A sheet of InSbSe2Te was studied in r2SCAN meta-GGA, where its theoretical widest gap near the Fermi level equals 0.794 eV and its theoretical gap between filled and empty levels equals 0.794 eV.
Rhenium at the molybdenum position (site 1 of 2) in WMo3S8 (P-6m2) (doped with 11.1% rhenium) was studied in r2SCAN meta-GGA (remark: doubtful), where its net spin moment of the cell equals 0.440 μB and its largest spin moment on one atom equals 0.197 μB.